DFT results

DFT-PBEsol run on B5P2AsSb2 [R3m, No. 160] finished: hole effective mass mh* harmonically averaged over directions = 0.256 m₀
r2SCAN+rVV10 run on Hf3Ir2RhAl3 [P-62m], (10-10) surface, 18.6 Å film finished: work function φ = 4.28 eV